Computed values

Cs2Sn2Cl5I (Amm2), +1% biaxial strain in the (001) plane by HSE06 hybrid DFT => average volume per atom 39 A^3/atom
Mg3Hf5ZrN3 (Cm) by GGA-PBEsol => mass density 8.944 g/cm3, average nearest-neighbor distance ⟨d_NN⟩ 2.455 Å, unit-cell parameter a 5.556 Å, lattice constant b 9.633 Å, c-axis lattice parameter 7.849 Å, cell angle beta (conventional cell) 103.8 °
ScGa4AlP6 (P3m1) by PET-OMat-S (machine-learned potential) (remark: without LO-TO splitting) => top zone-centre optical mode 439 cm⁻¹
HfTiSe2Te2 (P2/m), +1% uniaxial strain parallel to [010] by rVV10 => theoretical energy gap 0.0 eV
Cs2PbSb2 (Ibam) by HSE06 hybrid DFT => theoretical energy gap 0.9 eV
3R beta-CuCNS (R3m) by r2SCAN meta-GGA => VRH shear modulus G 16.42 GPa, Young's modulus (Voigt–Reuss–Hill average) 44.64 GPa, single-crystal elastic constant C11 57.39 GPa, single-crystal elastic constant C12 33.51 GPa, single-crystal elastic constant C13 34.71 GPa
TaNiCu (P-6m2) by EAM (force field) (remark: without LO-TO splitting) => top zone-centre optical mode 266 cm⁻¹
Zr3Mo (Immm) by r2SCAN meta-GGA => minimum optical phonon frequency ω_min at the Γ point (imaginary modes negative) -51.53 cm⁻¹
Mg4ZnSe5 (R3m) by DFT-LDA => theoretical smallest direct gap 1.737 eV
FeAlO4 (P2_1/c) by CHGNet 0.3.0 (machine-learned potential) (remark: not the ground state) => B_0 133 GPa
Hf2TiSe6 (C2/m) by rVV10 => B_0 34 GPa
Ag2PbTiS2Se2 (C2), constrained to the Ag2PbSnS2Se2 lattice by PET-MAD-S 1.6 (machine-learned potential) (remark: without LO-TO splitting) => top zone-centre optical mode 375 cm⁻¹